Computed values

With optB86b-vdW, we obtain for the (010) surface of K4HfCS6 (Imm2) (5.7 Å film) (remark: doubtful: it includes the strain energy of another functional's geometry) a surface energy γ of 0.4 J/m².